First-principles data

* CdPb in P4/mmm: LDA (remark: doubtful: it includes the strain energy of another functional's geometry) mixing energy relative to Pb and Cd in the Fm-3m structure 74.54 meV/atom